{"compound": "a free-standing (111) film of 5 cation layers cut from polar orthorhombic (Pca21) HfO2", "system": "polar axis c, with 4 H2O taken up on each face per 45 Å² cell", "method": "PBEsol on r2SCAN+rVV10 geometries", "remark": "the same calculation in r2SCAN+rVV10 missed its lab check; includes the effect of the field from its faces' net charge", "reaction energy per H2O taken up by the bare film (negative if exothermic) [eV]": -1.179}
{"compound": "substrate-free Hf0.5Zr0.5O2 film with a thickness of 6 cation layers, cut parallel to the (001) plane of the polar Pca21 crystal", "system": "polar axis c, Hf and Zr in alternate planes, at -1.5% biaxial strain, with 1 × (OH⁻ added on the positive face and H⁺ added on the negative face) per 26 Å² cell", "method": "r2SCAN on r2SCAN+rVV10 geometries", "remark": "not checked against measurements; rough, as the bare film leaves this phase", "H2O adsorption energy per pair of charges placed on the faces, relative to the clean slab (negative if exothermic) [eV]": -0.405}
{"compound": "substrate-free ZrO2 film with a thickness of 8 cation layers, cut parallel to the (101) plane of the polar Pca21 crystal", "system": "polar direction c, strained -1.5% along both in-plane directions, compensating ions added per 36 Å² cell: 1 OH⁻ on the positive side, 1 H⁺ on the negative side", "method": "HSE06 on r2SCAN+rVV10 geometries", "remark": "not checked against measurements; rough, as the bare film leaves this phase", "H2O adsorption energy per pair of charges placed on the faces, relative to the clean slab (negative if exothermic) [eV]": -2.661}